W5Mo3 (P4/mmm) by r2SCAN → calculated electronic band gap 0.00 eV
Al1 Sb1 (Cm), (010) face, 6.4 Å thick film by PBEsol → E_surf 0.45 J m-2
ZnN2H4Te (P21), neutral H vacancy (site 1 of 4), 32-atom cell by LDA → net spin magnetic moment per cell 1 μ_B, maximum spin magnetic moment on a single atom 0.397 μ_B
VPd12 (Im-3), Au substituting for Pd, 1 in 24 by TASK → N(E) within ~0.4 eV of E_F 1.120 states/eV per atom
Fe3 Ni2 Pt4 (C2/m), (100) face, 3.9 Å thick film by r2SCAN+rVV10 → E_vac − E_F 4.34 eV
S2 Se6 Sn3 Ta1 (P3m1), neutral sulfur-site vacancy (V_S) (next to 3 Ta), 36 atoms per supercell by rev-vdW-DF2 → N(E) within ~0.4 eV of E_F 0.208 states/eV per atom
V4C3 (R-3m), (11-20) surface, 5.8 Å film by LDA → N(E) within ~0.2 eV of E_F 0.761 states/eV per atom
Np2 Se5 (P4₂/nmc), selenium-site antimony (Sb_Se) (4-fold site), Sb doping level: 10% by HISS → net spin magnetic moment per cell 13.19 μ_B, maximum spin magnetic moment on a single atom 3.627 μ_B